DFT results

reduced-density amorphous InGaZnO4 (ρ = 5.24 g cm⁻³), In atom (bonded to 5 O; 3.12 Å from the defect) at interstitial H (charge -1; as a hydroxyl; nearest metals Ga at 2.5 Å, In at 2.6 Å, Zn at 2.8 Å, In at 3.0 Å and In at 3.1 Å)
functional: HSE06 on r2SCAN geometries
remark: such values missed their lab check, which had only other elements; a learned potential made the glass; metals trap two of the electrons, and in HSE06 such forms are almost never as stable as charge +1
quadrupole coupling C_Q of ¹¹⁵In: -118 MHz